WC gives Zr2FePd in P4/mmm (120° magnetic spiral) (remark: doubtful) a largest atomic spin magnetic moment of 0.919 μ_B and an energy relative to the FM-initialized state of 98.12 meV per Fe atom.
DFT-HSE06 predicts that Cs2Cu2HfSe4 in C2 has a ΔE_f of -1.03 eV atom⁻¹.
DFT-r2SCAN predicts that Sc2InS in R-3m ([1-100] axis strained uniaxially by -1.5%) has an electronic density of states near the Fermi level (within about 0.2 eV) of 0.487 states/eV per atom, a mean magnitude of the group velocity on the Fermi surface of 4.122 10⁵ m/s, a strain energy per atom of 1.384 meV per atom and a uniaxial tensile stress (negative in compression) of -1.502 GPa.
DFT-HSE06 predicts that Ca2V3O8 in C2/m (+1.5% biaxial strain in (001), no Poisson relaxation) has a mean NN distance of 1.914 Å, a distance from calcium to the closest atom in its first coordination shell of 2.339 Å and a d_max from Ca to its first coordination shell of 2.458 Å.
DFT-r2SCAN gives RbTe in P-62m (external pressure of 1 GPa) a computed E_gap of 0.69 eV.
DFT-HSE06 gives YGaO3 in Imma a computed min. direct gap of 5.708 eV.
DFT-r2SCAN gives Ga4AlBN6 in R3 a volume of 10.2 Å³/atom.
DFT-r2SCAN predicts that V3Nb3Ge2Si in P-62m (at 20 GPa) has a magnetic moment of 0.40 μ_B/atom.